DFT results

rhombohedral Au3Ag2Ca (R3m, rhombohedral); hybrid DFT (HSE06); formation energy per atom -0.36 eV atom⁻¹
rhombohedral Au3PtCa2 (R-3m, rhombohedral); PET-OMat-S (machine-learned potential) (remark: without LO-TO splitting); highest phonon wavenumber at q = 0 (without LO–TO splitting) 192 cm-1
tetragonal RuMn2Ti3 (P4/mmm, tetragonal); DFT (r2SCAN) (remark: doubtful); density of electronic states g(E) within roughly 0.4 eV on either side of the Fermi level 0.682 states/eV per atom; DOS spin polarization near EF -55.89 %; highest zone-center phonon frequency of the computed cell 319.3 cm-1; maximum site-projected spin moment 2.056 Bohr magnetons
trigonal CaBa2S3 (P-3m1, trigonal); LC-ωPBE; calculated energy band gap 7.86 eV